DFT results

With DFT-r2SCAN, we obtain for AgCu2F5 (Cmcm, No. 63) a B_0 of 60 GPa.
Calculations on Sr2RuGa6 (P-3m1, No. 164) with DFT-r2SCAN yield a B_0 of 58 GPa.
With DFT-r2SCAN, we obtain for ordered YNi2Sn0.5Ge1.5 (P-4m2, No. 115) a B_0 of 128 GPa.
With DFT-r2SCAN, we obtain for YMnRh2 (Fm-3m, No. 225) a B_0 of 135 GPa.
Calculations on VFeNiRh (Pmmm, No. 47) with DFT-r2SCAN yield a B_0 of 202 GPa.
Calculations on 3R-WS2 (R3m, No. 160) with r2SCAN+rVV10 yield a B_0 of 60 GPa. Experimentally, WS2 (P63/mmc) has a bulk modulus of 61 GPa.
With DFT-r2SCAN, we obtain for KNaNdNbO5 (P4/nmm) a B_0 of 83 GPa.
With r2SCAN+rVV10, we obtain for C18H54B2P2Si4 (P-1, No. 2) a B_0 of 9 GPa.
Calculations on YAg2InO4 (P-3m1, No. 164) with DFT-r2SCAN yield a B_0 of 120 GPa.
Calculations on C10H12N8S2Zn (C2/c, No. 15) with r2SCAN+rVV10 yield a B_0 of 13 GPa.
Calculations on BaHg (Pm-3m) with DFT-r2SCAN yield a B_0 of 27 GPa.
With DFT-r2SCAN, we obtain for YScO3 (R-3, No. 148) a B_0 of 165 GPa.
With r2SCAN+U, we obtain for NiP4O11 (P-1, No. 2) a B_0 of 40 GPa.
Calculations on Sr2CaZn2Ge2 (R-3m, No. 166) with r2SCAN+rVV10 yield a B_0 of 39 GPa.
Calculations on Zr4TiZn (P4/mmm, No. 123) with DFT-r2SCAN yield a B_0 of 97 GPa.
With DFT-r2SCAN, we obtain for Sr3CdPtO6 (R-3c, No. 167) a B_0 of 116 GPa.
Calculations on Sc2CoRh (P4/mmm, No. 123) with DFT-r2SCAN yield a B_0 of 123 GPa.
With DFT-r2SCAN, we obtain for CoIr5 (Amm2) a B_0 of 341 GPa.
Calculations on BaLa2ScO5 (Immm, No. 71) with DFT-r2SCAN yield a B_0 of 123 GPa.
With DFT-r2SCAN, we obtain for PtGe2 (P21/c) a B_0 of 123 GPa.
Calculations on ZnCrO(AsO4) (Pnma, No. 62) with r2SCAN+U yield a B_0 of 75 GPa.
Calculations on Ca2Rh4SnSb3 (P-4m2, No. 115) with DFT-r2SCAN yield a B_0 of 110 GPa.
Calculations on CdAs2O6 (P-31m) with DFT-r2SCAN yield a B_0 of 152 GPa.
Calculations on Y6ZrS8 (Fm-3m, No. 225) with DFT-r2SCAN yield a B_0 of 89 GPa.